Calculated properties

HSE06 ΔSCF on r2SCAN geometries run on InGaZnO4 in P2/m, interstitial F next to interstitial H, Ga and Zn ordered in rows, charge 0, atom: Ga with 5 O at 1.90 to 2.08 Å and 1 F at 1.93 Å, 1.9 Å from the defect (remark: such values missed their lab check, which had only other elements) finished: ΔBE(Ga 2p) vs. defect-free bulk = -0.05 eV